Hf<sub>2</sub>Nb<sub>3</sub>H<sub>3</sub> (P4/nmm, tetragonal) | DFT (r2SCAN) | crystallographic density D<sub>x</sub>: 10.12 g/cm3 | decomposition energy ΔE<sub>d</sub> (compound minus competing phases): 23 meV/atom | cohesion energy: 5.18 eV atom⁻¹ | N(E<sub>F</sub>): 0.71 per eV per atom
CsSb (P212121) | r2SCAN+rVV10 | crystallographic density D<sub>x</sub>: 4.57 g/cm3 | decomposition energy ΔE<sub>d</sub> (compound minus competing phases): -36 meV/atom | cohesion energy: 2.41 eV atom⁻¹; vs measured: density 4.58 g/cm³ (X-ray)
CsTaTeO<sub>6</sub> (P312, trigonal) | DFT (r2SCAN) | crystallographic density D<sub>x</sub>: 5.41 g/cm3 | decomposition energy ΔE<sub>d</sub> (compound minus competing phases): 106 meV/atom | cohesion energy: 5.17 eV atom⁻¹
SrZnF<sub>4</sub> (I4<sub>1</sub>/a, tetragonal) | DFT (r2SCAN) | crystallographic density D<sub>x</sub>: 4.41 g/cm3 | decomposition energy ΔE<sub>d</sub> (compound minus competing phases): 18 meV/atom
Au4Hg2Pb (R-3m) | DFT (r2SCAN) | crystallographic density D<sub>x</sub>: 15.19 g/cm3 | decomposition energy ΔE<sub>d</sub> (compound minus competing phases): 61 meV/atom | cohesion energy: 2.47 eV atom⁻¹ | N(E<sub>F</sub>): 0.38 per eV per atom
NaBiSn<sub>2</sub>Te<sub>4</sub> (Cmmm, orthorhombic) | r2SCAN+rVV10 | crystallographic density D<sub>x</sub>: 6.38 g/cm3 | decomposition energy ΔE<sub>d</sub> (compound minus competing phases): 5 meV/atom | cohesion energy: 3.04 eV atom⁻¹ | N(E<sub>F</sub>): 0.00 per eV per atom
Ta<sub>5</sub>Sb<sub>4</sub> (I4/m, tetragonal) | DFT (r2SCAN) | crystallographic density D<sub>x</sub>: 12.19 g/cm3 | decomposition energy ΔE<sub>d</sub> (compound minus competing phases): -36 meV/atom | cohesion energy: 5.76 eV atom⁻¹ | N(E<sub>F</sub>): 0.39 per eV per atom
KLiMoO<sub>4</sub> (Cc, monoclinic) | DFT (r2SCAN) | crystallographic density D<sub>x</sub>: 2.96 g/cm3 | decomposition energy ΔE<sub>d</sub> (compound minus competing phases): 0 meV/atom | cohesion energy: 5.08 eV atom⁻¹
Mg<sub>2</sub>Hg<sub>2</sub>In (I4mm, tetragonal), spin-restricted | DFT (r2SCAN) | crystallographic density D<sub>x</sub>: 8.52 g/cm3 | N(E<sub>F</sub>): 0.369 per eV per atom
lithium aluminum diselenide (LiAlSe2) (Pna21, orthorhombic) | DFT (r2SCAN) | crystallographic density D<sub>x</sub>: 3.42 g/cm3 | decomposition energy ΔE<sub>d</sub> (compound minus competing phases): -101 meV/atom | cohesion energy: 3.82 eV atom⁻¹
NbSb<sub>2</sub>S<sub>2</sub> (P-6m2, hexagonal) | vdW-DF-cx | crystallographic density D<sub>x</sub>: 5.81 g/cm3 | decomposition energy ΔE<sub>d</sub> (compound minus competing phases): 75 meV/atom | N(E<sub>F</sub>): 0.63 per eV per atom
KSi2P3 (P-4m2) | DFT (r2SCAN) | crystallographic density D<sub>x</sub>: 2.45 g/cm3 | N(E<sub>F</sub>): 0.15 per eV per atom
NaMgCl<sub>3</sub> (R-3, rhombohedral) | r2SCAN+rVV10 | crystallographic density D<sub>x</sub>: 2.29 g/cm3 | decomposition energy ΔE<sub>d</sub> (compound minus competing phases): 5 meV/atom | cohesion energy: 3.57 eV atom⁻¹
Rb<sub>3</sub>TeF (Pm-3m, cubic) | DFT (r2SCAN) | crystallographic density D<sub>x</sub>: 3.97 g/cm3 | decomposition energy ΔE<sub>d</sub> (compound minus competing phases): -40 meV/atom | cohesion energy: 2.99 eV atom⁻¹
LaMgAl (Imma, orthorhombic) | r2SCAN+rVV10 | crystallographic density D<sub>x</sub>: 4.28 g/cm3 | decomposition energy ΔE<sub>d</sub> (compound minus competing phases): 6 meV/atom | cohesion energy: 3.61 eV atom⁻¹ | N(E<sub>F</sub>): 0.47 per eV per atom
ZrBr<sub>2</sub> (P-3m1, trigonal) | DFT (PBE) | crystallographic density D<sub>x</sub>: 4.84 g/cm3 | decomposition energy ΔE<sub>d</sub> (compound minus competing phases): 106 meV/atom | cohesion energy: 4.20 eV atom⁻¹ | N(E<sub>F</sub>): 0.43 per eV per atom; vs measured: ZrBr2 (phase not stated): density 5 g/cm³
HfTaN<sub>3</sub> (Pmm2, orthorhombic) | DFT (r2SCAN) | crystallographic density D<sub>x</sub>: 12.35 g/cm3 | decomposition energy ΔE<sub>d</sub> (compound minus competing phases): 207 meV/atom | cohesion energy: 7.08 eV atom⁻¹ | N(E<sub>F</sub>): 0.08 per eV per atom
Pb2SnF6 (Cmcm) | r2SCAN+rVV10 | crystallographic density D<sub>x</sub>: 6.79 g/cm3 | decomposition energy ΔE<sub>d</sub> (compound minus competing phases): 43 meV/atom | cohesion energy: 4.17 eV atom⁻¹
IBr<sub>2</sub>Cl (P2<sub>1</sub>/m, monoclinic) | r2SCAN+rVV10 | crystallographic density D<sub>x</sub>: 4.14 g/cm3 | decomposition energy ΔE<sub>d</sub> (compound minus competing phases): 34 meV/atom | cohesion energy: 1.55 eV atom⁻¹
Ta<sub>2</sub>MoH<sub>2</sub> (I4/mmm, tetragonal) | DFT (r2SCAN) | crystallographic density D<sub>x</sub>: 13.37 g/cm3 | decomposition energy ΔE<sub>d</sub> (compound minus competing phases): 20 meV/atom | cohesion energy: 5.41 eV atom⁻¹ | N(E<sub>F</sub>): 0.24 per eV per atom
Bi<sub>2</sub>GeTe<sub>4</sub> (R-3m, rhombohedral) | rev-vdW-DF2 | crystallographic density D<sub>x</sub>: 7.17 g/cm3; vs measured: density 7.512 g/cm³ (trigonal, calculated from X-ray cell)
KCuO<sub>2</sub> (Cmcm, orthorhombic) | DFT (r2SCAN) | crystallographic density D<sub>x</sub>: 3.24 g/cm3 | decomposition energy ΔE<sub>d</sub> (compound minus competing phases): -82 meV/atom | cohesion energy: 3.77 eV atom⁻¹
Hf<sub>3</sub>C (P6<sub>3</sub>/mmc, hexagonal) | DFT (r2SCAN) | crystallographic density D<sub>x</sub>: 12.74 g/cm3 | cohesion energy: 7.21 eV atom⁻¹ | N(E<sub>F</sub>): 0.537 per eV per atom
Hg<sub>2</sub>SbF<sub>7</sub> (C2/m, monoclinic) | r2SCAN+D4 | crystallographic density D<sub>x</sub>: 5.22 g/cm3 | decomposition energy ΔE<sub>d</sub> (compound minus competing phases): 11 meV/atom